{"compound": "tetragonal K2Hf4Sb4ON", "space_group": "P4/mmm", "method": "r²SCAN", "E_f [eV atom⁻¹]": -1.20}
{"compound": "rhombohedral LiPrCo26Ni14Al4B12", "space_group": "R3m", "method": "r²SCAN", "compression modulus [GPa]": 215}
{"compound": "B3S4I", "space_group": "P3121", "method": "HSE06", "theoretical band gap [eV]": 3.73}
{"compound": "Na2BaO2", "space_group": "P-3m1", "method": "HSE06", "theoretical band gap [eV]": 4.23}
{"compound": "CsSc16Te20", "space_group": "C2/m", "method": "r²SCAN+rVV10", "volume per atom [Å³ per atom]": 28.4}
{"compound": "orthorhombic Cr11FeSi24", "space_group": "C222", "method": "r²SCAN", "net magnetization [Bohr magnetons per atom]": 0.00}
{"compound": "tetragonal CsGaGe4Se10", "space_group": "I-4", "method": "derived from HSE06, and from the study of doping limits (r²SCAN+rVV10, against HSE06's band edges)", "energy span from the hole-doping limit to the electron-doping limit [eV]": 0.29}
{"compound": "rhombohedral Co3SeS", "space_group": "R3", "method": "r²SCAN", "crystal density [g/cm³]": 6.30, "formation energy ΔEcp relative to the most competing phases [meV atom⁻¹]": 225, "atomisation energy per atom [eV atom⁻¹]": 4.03}
{"compound": "monoclinic MgZn3O4 (010)", "space_group": "Cm", "method": "r²SCAN", "E_surf [J/m²]": 1.26}
{"compound": "Cu3Al2", "space_group": "I4/mmm", "method": "r²SCAN", "crystal density [g/cm³]": 6.49, "formation energy ΔEcp relative to the most competing phases [meV atom⁻¹]": 17, "atomisation energy per atom [eV atom⁻¹]": 3.99, "electronic DOS g(EF) [per eV per atom]": 0.22, "lab value": "Cu3Al2 (δ): density 6.25 g/cm³"}
{"compound": "orthorhombic Rh2Mo3O12", "space_group": "Cmmm", "method": "r²SCAN+U", "remark": "the magnetic order is undecided", "net magnetization [Bohr magnetons per atom]": 0.01}
{"compound": "rhombohedral RbBiO3", "space_group": "R-3", "method": "HSE06", "theoretical minimum direct energy gap [eV]": 2.68, "theoretical band-gap energy (incl. SOC) [eV]": 2.57}
{"compound": "tetragonal AuInTe2", "space_group": "P-4m2", "method": "r²SCAN", "shear modulus G [GPa]": 15, "elastic modulus (E) [GPa]": 42}
{"compound": "kyawthuite (bismuth antimonate)", "space_group": "C2/c", "method": "r²SCAN", "electronic dielectric permittivity εel (r2SCAN meta-GGA)": 4.95}
{"compound": "hexagonal calcium oxide (CaO)", "space_group": "P6_3/mmc", "system": "element: O", "method": "r²SCAN, initial state alone", "average O 1s binding energy in the initial-state approximation [eV]": 525.84, "site-to-site spread (max − min) of O 1s binding energies in the initial-state approximation [eV]": 0.30}
{"compound": "orthorhombic RuOsTe4", "space_group": "P2_12_12", "method": "the study of doping limits (r²SCAN+rVV10, against HSE06's band edges)", "CBM energy minus n-type Fermi-level pinning energy [eV]": -0.07, "EF − EV at the p-type doping limit [eV]": -0.68}